We ran DFT-r2SCAN on cubic GaNi2Mg (Fm-3m) and found that its near-Fermi-level density of states (DOS, window half-width ≈ 0.2 eV) is 0.591 states/eV per atom, its Fermi-surface average of v_F is 5.415 10⁵ m/s, its VRH shear modulus G is 45.74 GPa, its aggregate Young's modulus Y (VRH) is 123.6 GPa, its elastic stiffness c11 is 156.7 GPa and its elastic stiffness c12 is 129.8 GPa. When AuCu3Sn4 (C2/m) (+0.8% biaxial strain in the (001) plane) is calculated with DFT-PBEsol, the near-Fermi-level density of states (DOS, window half-width ≈ 0.2 eV) is 0.322 states/eV per atom, the strain-induced change in total energy is 1.208 meV atom⁻¹ and the mean in-plane normal stress in the tension-positive convention is 1.194 GPa.